DFT results

A Ta atom (in Cl4Ta; bonded to 4 Cl, and to N of the surface) of the adsorbed product of the step N-H* + TaCl5 → N-TaCl4* + HCl on β-Si3N4(0001) (6.0 NH2/nm², 6.0 NH/nm²) (surface concentration Γ = 0.67 nm⁻²) was studied in r²SCAN+rVV10 (remark: the product may have lower forms), where its shortest Ta–Cl bond length equals 2.35 Å, its d_max(Ta–Cl) equals 2.39 Å, its length of the Ta-N bond to the substrate equals 1.79 Å and its height along the surface normal, measured from the adsorbate-free slab's topmost heavy atom equals 1.8 Å.